Calculations on nitrogen substituting for oxygen near the interface of amorphous Al2O3 on amorphous InGaZn4O7 (2.2 Å into the a-InGaZn4O7 from interface 1) with HISS (remark: one site in one model; the same calculation in HSE06 missed its lab check) yield a 0/-1 trap level above the valence band edge of amorphous InGaZn4O7 of 2.32 eV.
Calculations on substitutional W on an Zn site with added H near the amorphous HfO2/amorphous InGaZn4O7 interface (2.7 Å into the a-InGaZn4O7 from interface 1) with TASK (remark: one site in one model; a metastable level in HSE06; the glass itself may hold the carrier; includes a wider rearrangement of the stack; an unsure charge correction; its depth differs with its charge; not checked against measurements) yield a +4/+3 trap level above the valence band edge of amorphous InGaZn4O7 of 2.02 eV.